Simulation summary

calcium aluminum vanadium oxide Ca₂AlVO₅ (Cm, monoclinic)
functional: r2SCAN+U
electron density of states mass: 8.7 m_e
effective density of conduction states at 300 K: 6.5e+20 per cm³
distance to the next conduction band of its spin: 0.04 eV
hole mass: 4.4 m_e
hole density of states mass: 8.2 m_e
effective density of valence states at 300 K: 5.9e+20 per cm³

manganese americium oxide MnAmO₃ (Pnma, orthorhombic)
functional: r2SCAN+U
electrons per atom (filled shells, O 2p): 4.9
band centre from the Fermi level (filled shells, O 2p): -4.24 eV

SrAs2O6 (C2/c)
functional: r2SCAN shifted to the HSE06 gap
refractive index at 589 nm (at 65° from c): 1.76
refractive index at 589 nm (along b): 1.82
refractive index at 589 nm (at 23° from a): 1.83

Ba₂Ir₃Al₉ intermetallic (C2/c, monoclinic)
functional: r²SCAN
field gradient Vzz (Ba): -4.24 ×10²¹ V/m²
field gradient's asymmetry (Ba): 0.70
quadrupole coupling size (Ba): 24.2 MHz
highest NQR line (Ba): 13.1 MHz

strontium platinum phosphide SrPt₅P₂ (Immm, orthorhombic)
functional: r²SCAN
mean Bader charge (Sr): 1.45 e
mean Bader charge (Pt): -0.35 e
mean Bader charge (P): 0.14 e

NbWIr₂ intermetallic (Pmmm, orthorhombic)
functional: r²SCAN
formation energy: -0.44 eV/atom

Ge1 Mn2 Mo1 N1 (P4/mmm, tetragonal)
functional: r²SCAN
nearest neighbours (Mn–N): 1.96 Å
nearest neighbours (Mo–N): 2.05 Å
nearest neighbours (Mo–Ge): 2.78 Å

calcium nickel platinum antimonide Ca₂NiPt₃Sb₄ (P4̄m2, tetragonal)
functional: r²SCAN
states at the Fermi level per eV per atom of its element (Ca 3d): 0.27
states at the Fermi level per eV per atom of its element (Ni 3d): 0.93
states at the Fermi level per eV per atom of its element (Pt 5d): 0.29
states at the Fermi level per eV per atom of its element (Sb 5s): 0.067
states at the Fermi level per eV per atom of its element (Sb 5p): 0.41

Zr4Mn2In5 (P2/m)
functional: r²SCAN
states at the Fermi level: 0.50 per eV per atom

CoPd2Al2 (Cmmm)
functional: r²SCAN
electrons per atom (filled shells, Co 3d): 8.1
band centre from the Fermi level (filled shells, Co 3d): -2.00 eV
electrons per atom (filled shells, Pd 4d): 9.4
band centre from the Fermi level (filled shells, Pd 4d): -3.24 eV
electrons per atom (filled shells, Al 3p): 2.2
band centre from the Fermi level (filled shells, Al 3p): -4.31 eV

TaC₁₀N₂H₁₀Cl₄ (C2/m, monoclinic)
functional: r2SCAN+rVV10
electron effective mass: 12.00 m_e

Sc5MgCu4 (P4/mmm)
functional: r²SCAN
states at the Fermi level per eV per atom of its element (Sc 3d): 0.84
states at the Fermi level per eV per atom of its element (Cu 3d): 0.11

La2PtAg (P21/m)
functional: r²SCAN
nearest neighbours (Ag–Ag): 2.92 Å
nearest neighbours (La–Pt): 3.02 Å

scandium hafnium cobalt silicide ScHfCoSi₂ (C2/m, monoclinic)
functional: r²SCAN
volume: 15.6 Å³/atom

scandium indium chromium fluoride ScInCrF₆ (C2, monoclinic)
functional: r2SCAN+U shifted to the HSE06 gap
onset of direct absorption at 1 per μm: 4.23 eV
computed onset above band gap: 0.12 eV
onset of direct absorption at 10 per μm: 5.89 eV
direct absorption at 589 nm: 0.00 per μm
efficiency of an ideal solar cell 0.5 μm thick by direct absorption: 0.0 %

La₂Pd₄Zn₃ intermetallic (Cmce, orthorhombic)
functional: r²SCAN
unscreened plasma energy of free electrons: 2.77 eV
least unscreened plasma energy over polarisations: 2.46 eV
lowest plasmon: 10.56 eV
plasmonic quality −ε1/ε2 at 633 nm: 0.09
sunlight absorbed by an opaque piece: 42 %
daylight through a 10 nm film: 29 %